GFN1-xTB (tight binding) run on tetragonal GaIn2N3 (space group P-4m2) (remark: without LO-TO splitting) finished: top zone-centre optical mode = 472 cm^-1
HSE run on monoclinic Cd3Mg3SSe5 (space group Cm) finished: ⟨dNN⟩ (Mg site, 4-fold coordination) = 2.576 Å
r2SCAN+D3(BJ) run on trigonal Bi4InSe7 (space group P-3m1), +1% biaxial strain in the (0001) plane finished: strain along the (0001) plane normal = -1.244 %
rSCAN run on monoclinic Cd2O8Pd2Pt (space group C2/m) (remark: doubtful: it includes the strain energy of another functional's geometry) finished: heat of formation = -0.83 eV atom⁻¹